Simulation summary

TiCl4 adsorbed on a full inhibitor layer of bis(dimethylamino)dimethylsilane (bound by SiMe2(NMe2)2 + H* → SiC4H12N* + C2H7N; 2.1 per nm²), less one molecule per cell, on amorphous SiO2 with 4.1 OH per nm² (1.45 nm² cell, gas at 10 Pa) was studied in transition-state theory on HSE06-D3(BJ)//r2SCAN+rVV10 (remark: not checked against measurements; one patch of a glass that a learned potential made; the reference layer relaxed to a lower form; the slab has a lower form; with estimated vibrations), where its base-10 logarithm of the equilibrium fractional coverage of the intact adsorbate at 250 °C, without reactions equals -7.0.